Simulation summary

| crystal | space group | case | functional | remark | result | lab value |
|---|---|---|---|---|---|---|
| Mn₃CoMgO₈ | R-3m, #166 | - | r2SCAN | - | largest spin moment on one atom 2.950 μB | - |
| Ni | Fm-3m | - | vdW-DF-cx | - | density of states within about 0.2 eV of the Fermi level 1.659 states/eV per atom; mean Fermi velocity 2.811 10⁵ m/s; spin polarisation near the Fermi level -79.36 %; shear modulus (Hill average) 102.0 GPa; Young's modulus (Hill average) 265.2 GPa; elastic constant C11 303.8 GPa | shear modulus 79 GPa (fcc, polycrystal), Young's modulus 207 GPa (bulk), C11 250 GPa (single crystal, 298 K, demagnetised) |
| CoAg | Pmmn, #59 | lattice parameters set to AgAl values | PBE | - | mean distance to the nearest neighbour 2.577 Å; mean distance from the Co site to its 12 nearest neighbours 2.860 Å | - |
| Sc₂CN | R-3m, #166 | - | PET-OMat-S (machine-learned potential) | without LO-TO splitting | highest zone-center phonon 583 cm⁻¹ | - |
| Sn5Ge3O8 | Imm2 | +1.5% biaxial strain in the (001) plane | rVV10 | - | volume 17.7 Å³ per atom | - |
| NbWS2Se2 | P-6m2 | - | optB88-vdW | doubtful: it includes the strain energy of another functional's geometry | formation energy -0.90 eV per atom | - |
| antiferroelectric orthorhombic lead hafnium oxide | - | - | PBE | doubtful | hole mass (harmonic mean over directions) 0.713 m_e | - |
| Pb₃SSeTe | P3m1, #156 | - | r2SCAN | - | electron effective mass 0.16 electron masses | - |
| Zr2TiC | P63/mmc | -1.6% biaxial strain in the (0001) plane | PBEsol | - | density of states within about 0.2 eV of the Fermi level 0.624 states/eV per atom; energy relative to the unstrained cell 8.601 meV/atom; mean in-plane stress, positive in tension -5.114 GPa | - |
| Tl₃Mn₅O₁₄ | P31m, #157 | - | r2SCAN | - | magnetic moment 0.45 μB per atom | - |
| WZrO₅ | C2, #5 | chemically ordered, C2 | r2SCAN+rVV10 | - | volume 14.3 Å³ per atom | - |
| TiSnS3Se | P3m1 | - | LDA | doubtful: the gap is so narrow that the bands may be crossed or inverted | computed smallest direct gap 0.172 eV | - |